monoclinic Ga$_{5}$ScN$_{6}$ (Cm) by PET-OMat-S (machine-learned potential) => enthalpy of formation -0.68 eV per atom
β-CuGaO$_{2}$ by DFT (LDA) => enthalpy of formation -1.37 eV per atom
rock-salt AlP by DFT-PBEsol => enthalpy of formation -0.37 eV per atom [measured: AlP (F-43m): formation enthalpy = -39.8 kcal/mol (298 K)]
hexagonal VSSe (P$\bar{6}$m2), spin-polarized, FM by vdW-DF-cx => enthalpy of formation -0.88 eV per atom
A15 Ti$_{3}$Sb by PET-OMAD-S (machine-learned potential) => enthalpy of formation -0.44 eV per atom
Li4OS (P-43m) by PBEsol+D3(BJ) => enthalpy of formation -1.41 eV per atom
TiHfSi4 (F222) by PET-MAD-S 1.6 (machine-learned potential) => enthalpy of formation -0.48 eV per atom
tetragonal HfZr$_{3}$O$_{8}$ (P$\bar{4}$m2) by revTPSS (remark: doubtful: it includes the strain energy of another functional's geometry) => enthalpy of formation -3.46 eV per atom